Calculated properties

| Crystal | System | Theory | Remark | Molecular E$_{ads}$, negative for exothermic adsorption [eV] |
|---|---|---|---|---|
| a-SiO$_2$ with a surface OH coverage of 4.1 per nm² | HfCl4 adsorbed on a full inhibitor layer of (3-aminopropyl)triethoxysilane (bound by APTES + H* → SiC7H18NO2* + C2H6O; 1.4 per nm²), less one molecule per cell,, 1.45 nm² cell | ωB97M-V//r2SCAN+rVV10 | not checked against measurements; one patch of a glass that a learned potential made; the slab has a lower form | -1.95 |
| bare W(110) slab | butylamine adsorbed, 1.13 nm² cell | RPBE//r2SCAN+rVV10 | not checked against measurements | -0.47 |
| bare Ru(0001) slab | tricarbonyl(trimethylenemethane)ruthenium adsorbed on a full inhibitor layer of methanethiol (bound by MeSH → CH3S* + ½ H2; 6.3 per nm²), less one molecule per cell,, 1.57 nm² cell | rev-vdW-DF2//r2SCAN+rVV10 | not checked against measurements | -0.49 |
| a-Si$_3$N$_4$ surface bearing 4.3 NH$_2$ groups and 4.3 NH groups per nm² | phenol adsorbed, 1.16 nm² cell | r2SCAN+rVV10 | not checked against measurements; one patch of a glass that a learned potential made; the slab has a lower form | -1.11 |
| a-Al$_2$O$_3$ with a surface OH coverage of 7.2 per nm² | WF6 adsorbed on a full inhibitor layer of bis(dimethylamino)dimethylsilane (bound by SiMe2(NMe2)2 + H* → SiC4H12N* + C2H7N; 1.8 per nm²), 1.11 nm² cell | HSE06-D3(BJ)//r2SCAN+rVV10 | not checked against measurements; one patch of a glass that a learned potential made; the slab has a lower form | -0.40 |